KLaO$_{2}$ (space group R$\bar{3}$m), +3.6% (10$\bar{1}$0) biaxial strain
functional: DFT (LDA)
remark: without LO-TO splitting
ω$_{max}$(Γ): 410 cm-1

nickel disilicide (NiSi$_{2}$) (space group Fm$\bar{3}$m), +1.5% (001) biaxial strain
functional: PET-MAD-S 1.6 (machine-learned potential)
remark: without LO-TO splitting
ω$_{max}$(Γ): 345 cm-1

TeSe$_{3}$ (space group P4/mmm), uniaxially strained by +1.6% along [001]
functional: DFT-r2SCAN
remark: without LO-TO splitting
ω$_{max}$(Γ): 162 cm-1

ordered InTe0.25Se0.25S0.5 (space group P3m1, no. 156)
functional: PBE+D3(BJ)
remark: without LO-TO splitting
ω$_{max}$(Γ): 260 cm-1